1. β-Si3N4(0001) (6.0 OH/nm², 6.0 NH/nm²) after Cl substitution of 4.0 OH/nm², simulation cell with a 1.50 nm² cross-section parallel to the surface: r2SCAN+rVV10 (remark: the starting surface has a lower form) mean Bader charge (added Cl bonded to 1 Si) -0.79 e, mean Cl-Si bond length (added Cl bonded to 1 Si) 2.071 Å
2. a-Al2O3 (7.2 OH/nm²), full inhibitor layer of acetic acid (bound by AcOH + OH* → C2H3O2* + H2O), 1.11 nm² periodic slab, molecular surface concentration 5.4 nm⁻²: r2SCAN+rVV10 (remark: this method missed its lab check on layers' densities and losses; one patch of a glass that a learned potential made; the full layer is unfavourable at 200 °C and 100 Pa; the slab has a lower form) mean reaction energy per molecule -0.33 eV, reaction energy of putting back the most weakly held molecule 0.05 eV
3. wurtzite AlN with Mg on 25% of the cation sites and Zr on 25% of the cation sites, with the dopants filling adjacent basal planes in turn, stress-free, Al24Mg12Zr12N48 cell: r2SCAN longitudinal sound speed along c at open circuit 8.20 km/s
4. Ba-doped anatase TiO2 with 1 Ba substituting for Ti and 1 oxygen vacancy per 8 formula units, most stable configuration found, cell and ions fully relaxed, Cm symmetry: HSE06 on r2SCAN+rVV10 geometries (remark: not checked against measurements; the anatase cell is probably only metastable; the anatase cell is partly reconstructed; functionals give different space groups) theoretical band gap 3.6 eV
5. Na [Im-3m], r2SCAN structure: LAK + Boltzmann transport with a constant mean free path (remark: the same calculation in r2SCAN missed its lab check) ordinary weak-field Hall coefficient at 295 K (negative if electron-like) -2.35 ×10⁻¹⁰ m³/C
6. a Si dangling bond (backed by three Si) near the interface of Al2O3 on Si(001), 0.9 Å into the Si from interface 1, the upper (001) face of Si against Al2O3, total charge 0, reaction: Si• + HF → Si-F + H: HSE06 (remark: one path at one site in one model; the start was held apart, and is no minimum; the released atom ends up bonded, not free; the path dips below its start; not checked against measurements) energy of the initial state relative to the neutral dangling bond alone and HF in the gas -0.18 eV
7. ZB gallium(III) arsenide, arsenic–gallium divacancy, charge -1, spin 1/2, about Cs symmetry, nucleus: As with 4 Ga at 2.44 to 2.49 Å, 2.47 Å from the atom with the most spin, mean of 2 alike: r2SCAN on HSE06 geometries (remark: this charge is never the stable one) net spin on the atom (in its Voronoi cell) 0.041 electrons
8. TaBr5 + AlCl3 → TaBr4Cl + AlBrCl2 (gas-phase ligand exchange): ωB97X-D3(BJ) reaction entropy at 298 K and 1 bar 16.8 J/(mol K), zero-point contribution to the reaction enthalpy 0.2 kJ/mol
9. cubic YPd3S4 [No. 223], relaxed using the r2SCAN functional: r2SCAN + Boltzmann transport with a constant relaxation time (remark: this method missed its lab check on Hall coefficients for a constant mean free path; the mean Hall coefficient's sign depends on the scattering that is assumed) ordinary weak-field Hall coefficient at 295 K (negative if electron-like) -6.72 ×10⁻¹⁰ m³/C
10. amorphous HfO2 with 6.7 OH per nm², surface O atom (bonded to 3 Hf; 3.9 Å below the adsorbate-free surface's top heavy atom) beside intact adsorbed Zr(NMe2)4, coverage 0.84 per nm²: r2SCAN on r2SCAN+rVV10 geometries (remark: one small patch, and a learned potential made the glass; at best metastable, as a reacted form is lower; a bond of the surface opens) Bader charge of O (ground state) -1.27 e, Bader charge of O (with the core hole, counting its charge) -0.78 e
11. rhombohedral LaAlO3 [R-3c], F on O's site next to interstitial H, in its lowest form at each charge: DD-r2SCAN (remark: rough, as the host's stress is far from linear; the pair may not be bound; not checked against measurements) pressure coefficient of the transition level's height above the valence band (+2/0) 11 meV/GPa, pressure coefficient of the transition level's depth below the conduction band (+2/0) -20 meV/GPa
12. aqueous cleavage of the Si-F bond of Si(OSiH3)3-F (a cluster model of fluorinated SiO2) by NH3, 1 M etchant, 3 more waters treated explicitly, associative channel: ωB97M-V/SMD//B3LYP-D4 (remark: this method missed its lab check) gas-phase electronic part of the Gibbs energy barrier at 25 °C 7.2 kJ/mol, continuum solvation part of the Gibbs energy barrier at 25 °C -0.9 kJ/mol, zero-point part of the Gibbs energy barrier at 25 °C 17.0 kJ/mol, thermal enthalpy part of the Gibbs energy barrier at 25 °C -6.5 kJ/mol, entropic (-TΔS) part of the Gibbs energy barrier at 25 °C 72.1 kJ/mol
13. TiN [Fm-3m], free-standing 0.48 nm diameter [111] nanowire, 14 atoms per repeat, as Ti7N7: r2SCAN (remark: magnetic here, unlike the bulk, perhaps spuriously; another spin state competes) density of states at the Fermi level 0.304 states/(eV atom)
14. rutile TiO2, film orientation: (001), biaxial strain: +1%, SG: P42/mnm, axes: ideal rutile cell, a ≤ b, T: 0 K, single domain, constant strain: LDA (remark: the same calculation in r2SCAN+rVV10 missed its lab check; undoped rutile TiO2 comes out much too soft) permittivity between fields of ±1 MV/cm (normal to the film) 328, polarization induced by 1 MV/cm (normal to the film) 28.95 μC/cm², energy density stored at 1 MV/cm (normal to the film) 11.74 J/cm³
15. one Pt atom on an unsupported 1H-MoS2 monolayer in which a single Mo is replaced with Nb: r2SCAN+rVV10 (remark: not checked against measurements) barrier to pass through the sheet from where it lands 3.92 eV
16. (2×1)-reconstructed Si(100) with OH/H-capped dimers (one of each per dimer, every OH on the same side of the row) after OH→F exchange of 3.4 per nm², removal of one surface atom as SiF4(g), simulation cell with a 1.18 nm² cross-section parallel to the surface: rev-vdW-DF2//r2SCAN+rVV10 (remark: not checked against measurements; an upper bound) removal energy (at the easiest site found, with any ligands taken from the surface) 4.79 eV
17. reaction Ru(cymene)(chd)* → Ru(cyclo[C(C(CH3)2)CHCHC(CH3)CHCH])(chd)* + H* on Ru(0001) precovered with 5.0 H per nm², 1.59 nm² cell, chd: 1,3-cyclohexadiene, cymene: p-cymene: r2SCAN+rVV10//rev-vdW-DF2 (remark: the same calculation in rev-vdW-DF2 missed its lab check on clean surfaces' barriers; the search may have missed a lower arrangement of the layer; any barrier to entering the layer is left out) energy of the transition state relative to the gas-phase reactant -1.91 eV
18. gas-phase reaction cyclo[C(CH(CH3)2)CH2CH2C(CH3)CHCH] → cyclo[C(C(CH3)2)CH2CHC(CH3)CHCH] + H2: transition-state theory on PBE0-D3(BJ) with Lindemann falloff (remark: the same calculation in ωB97M-V missed its lab check on main-group rates) log10 of the rate constant in s⁻¹ (300 °C, in 100 Pa of N2) -25.5
19. c-boron arsenide, defect pair of a vacancy on the boron sublattice and an interstitial hydrogen atom, lowest formation energy configuration for each q: HSEsol (remark: not checked against measurements) transition level above valence band (0/-1) 0.59 eV, pressure coefficient of the transition level's height above the valence band (0/-1) -14 meV/GPa, pressure coefficient of the transition level's depth below the conduction band (0/-1) 8 meV/GPa
20. Mo3Se4 [R-3], r2SCAN structure: r2SCAN+SOC ballistic conductance per area (across the (0001) plane) 0.0677 ×10¹⁵ S/m², ballistic conductance per area (across the (10-10) plane) 0.0868 ×10¹⁵ S/m², ballistic conductance per area (across the (11-20) plane) 0.0863 ×10¹⁵ S/m², ballistic conductance per area (across the (10-11) plane) 0.0793 ×10¹⁵ S/m²
21. gas-phase reaction SiMeF3 → SiF3 + Me: ωB97M-V//PBE0-D3(BJ) bond dissociation enthalpy at 298 K 435.6 kJ/mol, Gibbs energy of reaction at 298 K and 1 bar 387 kJ/mol, Gibbs energy of reaction at 500 K and 1 bar 354 kJ/mol, Gibbs energy of reaction at 700 K and 1 bar 321 kJ/mol
22. gas-phase reaction Ru(C6H6) + C6H5OH → RuH(OC6H5)(C6H6), second reactant: a molecular model of a phenolic hydroxyl; surface modeled: an oxidised carbon mask, or a resist: transition-state theory with Eckart tunneling on PW6B95-D3(BJ)//ωB97X-D3(BJ) (ωB97X-V for some structures) (remark: not checked against measurements; another of the model's groups binds in the highest saddle, which may lie too low; needs a change of spin, so may be far slower; overstated, as the saddle lies below the reactants) log10 of the rate constant in cm³ molecule⁻¹ s⁻¹ (100 °C, singlet path, high-pressure limit) -9.8, log10 of the rate constant in cm³ molecule⁻¹ s⁻¹ (200 °C, singlet path, high-pressure limit) -10.9, log10 of the rate constant in cm³ molecule⁻¹ s⁻¹ (300 °C, singlet path, high-pressure limit) -11.7, log10 of the rate constant in cm³ molecule⁻¹ s⁻¹ (400 °C, singlet path, high-pressure limit) -12.3
23. AlCl3 adsorbate on a clean TiSi2(001) substrate (C54 phase), coverage 0.64 per nm², reacted: 3 of its Cl on 1 Ti, its Al on 2 Si and 2 Ti, inserted into a surface bond, and in the surface 2 Si-Si and 2 Si-Ti bonds opened and 1 Si-Ti and 1 Si-Si bonds formed: optB88-vdW (remark: not checked against measurements; the thin slab distorts; counts from the monomer, though the vapour can be largely dimers; the surface is metastable, as it has a lower form; other products may be lower) reactive adsorption energy from the gas (negative if exothermic) -3.11 eV
24. hydrogen–vacancy complex (one H in V_O) in low-density amorphous InGaZnO4 with ρ = 5.53 g/cm³, mean over 3 sites with 3 In and 1 Ga nearby: HSE06 (remark: a learned potential made the glass; not checked against measurements; leaves out levels buried in the valence band; some of its traps are shallow in r2SCAN, and may ionise in a larger cell) filled Kohn-Sham defect level relative to the conduction band minimum (charge -1) -1.45 eV
25. gas-phase dissociative electron attachment e⁻ + Bi(NMe2)3 → Bi(NMe2)2⁻ + NMe2: PBE0-D3(BJ)//ωB97X-D3(BJ) (remark: not checked against measurements) thermochemical threshold energy at 0 K 0.60 eV
26. SiCl3OC(CH3)(CHC(CH3)(O))(a) fragmentation to acac(a) + SiCl3(a) on (011)-oriented IrSi with a terminating layer of Si (axes chosen so that b < a < c), acac: acetylacetonate: rev-vdW-DF2 (remark: this method missed its lab check) energy of the transition state relative to the gas-phase reactant -0.43 eV
27. gas-phase reaction SnCl3(NH2) → SnCl3 + NH2: ωB97M-V//PBE0-D3(BJ) (remark: not checked against measurements) bond dissociation enthalpy at 298 K 298.6 kJ/mol, Gibbs energy of reaction at 298 K and 1 bar 254 kJ/mol, Gibbs energy of reaction at 500 K and 1 bar 223 kJ/mol, Gibbs energy of reaction at 700 K and 1 bar 192 kJ/mol
28. gaseous CHF2CHF2, name: 1,1,2,2-tetrafluoroethane: B2GP-PLYP-D3(BJ)//ωB97X-D3(BJ) vertical ionization energy 12.84 eV, adiabatic ionization energy 11.51 eV
29. wurtzite CoO(0001) with 5.7 bridging OH per nm² (a model of native cobalt oxide), reaction Ru(dmbd)(CO)3 → Ru(dmbd)(CO)2* + CO (Ru(dmbd)(CO)3 = tricarbonyl(2,3-dimethylbutadiene)ruthenium), 1.40 nm² supercell, gas pressure 10 Pa: transition-state theory on rev-vdW-DF2//r2SCAN+rVV10 (remark: this method missed its lab check on sticking probabilities; a lower path may exist; this method nearly closes the oxide's gap) Arrhenius activation energy of the reaction from the adsorbed state (250 °C) 1.02 eV, log10 of the rate constant of the reaction from the adsorbed state in s⁻¹ (250 °C) 2.0, log10 of the reverse rate constant in s⁻¹ (250 °C) 5.1, log10 of the reaction probability per collision (250 °C) -12.0
30. an isolated pair of neutral Ni and Ta atoms, lowest electronic state found, classical scattering by the repulsive part of the potential, Ta striking Ni at rest, by laboratory energy: scalar-relativistic r2SCAN (remark: not checked against measurements) nuclear stopping cross section (at 408 eV) 596 eV Å², nuclear stopping cross section (at 1225 eV) 1190 eV Å², nuclear stopping cross section (at 4083 eV) 2340 eV Å², nuclear stopping cross section (at 12249 eV) 3960 eV Å²
31. h-boron nitride, defect pair of a vacancy on the boron sublattice and an interstitial hydrogen atom, at the measured lattice, charge -1, spin 1/2, about C2v symmetry, nucleus: B with 3 N at 1.39 to 1.47 Å, 1.39 Å from the atom with the most spin, mean of 2 alike: HSE06 (remark: in a test radical the isotropic part was over 25% off the all-electron value) principal ¹¹B hyperfine value (smallest in size) -2.76 MHz, principal ¹¹B hyperfine value (middle in size) -10.6 MHz, principal ¹¹B hyperfine value (largest in size) -14.3 MHz, core-polarization part of the isotropic ¹¹B hyperfine coupling 1.65 MHz
32. gaseous SiF3(NEtMe), name: (ethylmethylamino)trifluorosilane: ωB97M-V without VV10//ωB97X-D3(BJ) dipole moment 3.01 D